compound	space group	system	theory	remark	result
Cd2 Mg1 Se3	Cmc21, No. 36	-	HSE06 hybrid DFT	-	calculated bandgap energy 2.29 eV
Mn1 Mo5 O36 Y18	P-3, No. 147	-	r2SCAN+U	the magnetic order is undecided	net magnetization 0.12 Bohr magnetons per atom
LiYMgN2	P3m1	(01-12) surface	r2SCAN meta-GGA	-	E_surf 1.33 J/m²
(100)-oriented Cu1 Ga1 Se3 Zn1 surface	Cm, No. 8	-	r2SCAN meta-GGA	may be polar	E_surf 0.53 J/m²
Mn1 O10 Ti4	I41/a, No. 88	-	r2SCAN meta-GGA	-	largest atomic magnetic moment 2.46 μ_B; magnetic polarization J 0.00 T; E(lowest non-FM order) − E(FM) -3 meV per magnetic atom
magnesium germanium diarsenide	I-42d, No. 122	-	r2SCAN meta-GGA	-	modulus of elasticity in shear 29 GPa; Young modulus 76 GPa
Hf4 Na1 P7 U2	P-6m2, No. 187	-	the free ion's multiplets	-	theoretical free-ion effective moment per f ion at room temperature 3.7 μ_B
N2 O3 Y4	Cmcm, No. 63	-	r2SCAN meta-GGA	-	volume per atom 14.2 Å3/atom
F16 Mo1 O2 Te3 Ti3	P1, No. 1	-	HSE06 hybrid DFT	-	calculated lowest direct bandgap 2.78 eV
Ag2 Ba1 S4 Si1	I-42m, No. 121	-	r2SCAN meta-GGA	-	formation energy from the elements -1.07 eV/atom
Ba2AgO3	Immm	(110) surface, another cut	r2SCAN+rVV10	-	E_surf 0.76 J/m²
BaAg5Al7	Imm2	(101) surface, another cut	r2SCAN meta-GGA	-	E_surf 0.84 J/m²